Calculated properties

Crystal; Space group; System; Theory; Calculated E_g (direct) [eV]
Cl1 H1 Li2; R-3m; -; PBE+D2; 4.069
Ge1 Si2; Imm2; -0.8% biaxial strain parallel to (001); GFN1-xTB (tight binding); 0.704